Compound  Symmetry  Case  Functional  Remark  Result
octafluorocyclobutane adsorbed on bare AlN(10-10)  -  molecular adsorption, coverage 1.08 nm⁻²  r²SCAN+rVV10  -  shortest adsorbate–surface F–Al distance 2.15 Å; maximum adsorption-induced C–F bond length change 0.037 Å
C diffusion along the Σ7 (321)[-111] symmetric tilt grain boundary in fcc Cu  -  -  r2SCAN  this method missed its lab check  activation energy for diffusion along [1̄11] (including any defect formation energy) 0.80 eV; activation energy for diffusion along [14̄5] (including any defect formation energy) 0.80 eV; activation energy difference relative to bulk diffusion, along the easiest direction -0.36 eV; minimum Qgb plus segregation energy, relative to lattice diffusion -1.07 eV
HF₂⁻-induced splitting of the Si–N bond of the water-solvated silicon nitride cluster Si(NH₂)₂(OH)-NHSiH₃  -  1 M etchant, 6 more waters treated explicitly, associative channel  r²SCAN-D4/SMD//B3LYP-D4  this method missed its lab check; the change with temperature is unreliable; probably overstates the barrier, as another protonated group would leave first; a lower path may exist; ωB97M-V's Si-N barriers are far below those from measured etch rates  log10 of the pseudo-first-order Eyring rate constant per bond in s⁻¹ at 80 °C and 1 mol/L etchant 5.1
Cl/GaAs(110) with 13.3 Cl atoms nm⁻² adsorbed on the originally clean surface  -  removal of one surface atom as GaCl2(g), surface unit cell of 1.35 nm²  HSE06//r²SCAN+rVV10  not checked against measurements; a rebuilt layer, which a real surface needn't reach; an upper bound  removal energy at the easiest site found, with any ligands taken from the surface 2.54 eV
monoclinic HfO2  P21/c  In on Hf's site next to interstitial Cu, charge +2, atom: O with 1 Cu at 1.82 Å, 2 Hf at 2.15 to 2.22 Å and 1 In at 2.27 Å, 1.8 Å from the defect  r2SCAN  -  ground-state Bader charge of O -1.14 e; Δq_Bader(O) relative to the pristine bulk 0.16 e
theta-Al₂O₃  #12  hydrogen–hydrogen defect pair (Hᵢ–Hᵢ), charge state +1, total spin 1/2, approximate point group C1  HSE06  this charge is never the stable one  total spin-up minus spin-down population of the Al atoms 0.07 electrons; total spin-up minus spin-down population of the H atoms 0.55 electrons; total spin-up minus spin-down population of the O atoms 0.38 electrons
6.5 O atoms nm⁻² on initially bare Si₀.₅Ge₀.₅(100) with p(2×2) buckled dimers  -  reaction 1/2 O2(g) → O(surface), surface unit cell of 1.23 nm²  HSE06//r²SCAN+rVV10  r2SCAN+rVV10 missed its lab check on metals; a rebuilt layer, which a real surface needn't reach; one random arrangement of the alloy  mean ΔE_rxn from zero up to this coverage -4.01 eV; mean differential reaction energy over the coverage step from 3.3 per nm² to this coverage -4.20 eV
TiN(100) with each replaced N exchanged for 3 F, 1.4 per nm², starting from the bare surface  -  recoil ejection of Ti from the surface, kick along the outward normal to Ti, 4 Ti-N and 1 Ti-F bonds to the surface, 2.04 Å below the highest atom, 0.71 nm² cell at 0 K  r²SCAN molecular dynamics  not checked against measurements; the free atom's calculated spin isn't the real one's; from the kinematics of one elastic head-on hit from behind, so not a sputtering threshold  lowest helium-ion bombardment energy capable of producing the threshold recoil 31.6 eV; lowest neon-ion bombardment energy capable of producing the threshold recoil 10.8 eV; lowest argon-ion bombardment energy capable of producing the threshold recoil 9.07 eV; lowest krypton-ion bombardment energy capable of producing the threshold recoil 9.72 eV; lowest xenon-ion bombardment energy capable of producing the threshold recoil 11.5 eV; incident e⁻ energy at the onset of ejection by direct momentum transfer 168 keV